Computed values

Formula	Case	Functional	Remark	Result
(OH + H)/Si$_{0.5}$Ge$_{0.5}$(100) (Si–OH and Ge–H on each dimer, alternate sides of the row)	O atom (bonded to 2 Si of the surface; one of 3 alike) of reacted O3 (split into 3 × O (on Si)), at a coverage of 0.82/nm²	r2SCAN+rVV10	one random arrangement of the alloy; other products may be lower	min. O-Si bond length (to surface) 1.62 Å; longest O–Si(surf) bond length 1.63 Å; vertical distance above the highest heavy atom of the adsorbate-free surface -3.1 Å
CH$_{3}$-terminated amorphous SiO$_{2}$ (4.1 Si-CH$_{3}$ nm⁻²)	surface O atom (bonded to 2 Si, and to Al of the adsorbate; 1.5 Å below the adsorbate-free surface's top heavy atom) beside intact adsorbed AlEt3, at a coverage of 0.69/nm²	r2SCAN+rVV10	one small patch, and a learned potential made the glass; at best metastable, as a reacted form is lower	minimum bond distance r$_{min}$(O–Si) 1.64 Å; maximum bond distance r$_{max}$(O–Si) 1.67 Å; substrate–adsorbate bond distance d(O–Al) 2.10 Å
Si(100)-(2×1), with one OH and one H on each dimer, and every OH on the same side of the row	O atom (bonded to 2 Si of the surface) of reacted N2O (split into N2 (with no bond to the surface) and O (on Si)), coverage 0.85 per nm²	r2SCAN+rVV10	other products may be lower	min. O-Si bond length (to surface) 1.65 Å; longest O–Si(surf) bond length 1.66 Å; vertical distance above the highest heavy atom of the adsorbate-free surface -0.9 Å